DFT (LDA) gives rhombohedral Ag₂Ti₂C (R3̄m, no. 166) a cell volume per atom of 14 Å3/atom.